Computed values

* GaN(10$\bar{1}$0) clean surface, reaction GeH4(g) → GeH3* + H* (dissociative adsorption; GeH3 goes to the N atom and H to the Ga atom) at two top atoms that face each other across a trough (bare Ga and bare N), 1.32 nm² cell: r²SCAN+rVV10 length of the newly formed Ge-N bond in the product 1.89 Å, length of the newly formed H-Ga bond in the product 1.57 Å